Task: estimate the r2SCAN result for Rb<sub>3</sub>Y<sub>4</sub>Cu<sub>6</sub>O<sub>4</sub>I<sub>13</sub> (Pmma).
Answer: formation energy -1.62 eV/atom

Task: estimate the r2SCAN result for polonium dioxide (Fm-3m).
Answer: formation energy -1.02 eV/atom
Measurements on it find a formation enthalpy of -60 kcal/mol (298 K).